Calculated properties

Formula & System & Method & Remark & Result \\
\hline
N vacancy near the interface, SiO$_2$ on Si$_3$N$_4$ & d = 1.8 Å from interface 1 into a-Si$_3$N$_4$, local coordination 3 × Si & HSE06 & one site in one model; the defect moves or rebonds away from this site; this method missed its lab check & Fermi-contact term A$_{iso}$ for Si-29, atom of highest spin density, q = 0 -263.2 MHz \\
clean RuAl(110) surface & C atom (bonded to 2 H, N and C) of intact adsorbed HNEtMe, θ = 1.00 nm⁻² & RPBE ΔSCF on r2SCAN+rVV10 geometries & its lab check passed, but had no case like this & Fermi-referenced C 1s XPS binding energy calibrated to a single measured peak 286.17 eV \\